Computed values

Within r2SCAN+rVV10 with HSE06 band edges, In$_{\mathrm{Cd}}$ in orthorhombic Cd$_{3}$SeS$_{2}$ (Fdd2) (site 16b at 0.01 0.08 0.5) is found to have an ε(+1/0) − E$_{v}$ of 1.87 eV and a donor ionization energy (+1/0) of 0.02 eV.
The (V$_{\mathrm{Si}}$–V$_{\mathrm{Si}}$) defect complex in 4H-silicon carbide (P6$_{3}$mc) was studied in r²SCAN (remark: v_Si–v_Si(-2) can rearrange into a lower defect; v_Si–v_Si(-3) can rearrange into a lower defect; the host may rearrange around v_Si–v_Si(-3)), where its ε(-2/-3) − E$_{v}$ equals 2.12 eV.